Computed values

[r2SCAN+U] V7O9 (R3c, no. 161): largest site-resolved magnetic moment = 1.87 μB, magnetisation μ0M = 0.00 T, energy by which FM order is favored over the best competing order = -113 meV per magnetic atom